First-principles data

Bi₅Al₂O₁₂ [C2/m, #12] was studied in r2SCAN (remark: the magnetic order is undecided), where its maximum local moment m_max equals 0.10 μB, its magnetic polarization J equals 0.05 T, its magnitude of the spin polarization at the Fermi level equals 72 % and its energy of the lowest non-ferromagnetic order relative to the ferromagnetic state equals 2 meV per magnetic atom.
ZnNiO2 [R-3m] was studied in r²SCAN+U, where its maximum local moment m_max equals 1.69 μB, its magnetic polarization J equals 0.00 T and its energy of the lowest non-ferromagnetic order relative to the ferromagnetic state equals -6 meV per magnetic atom.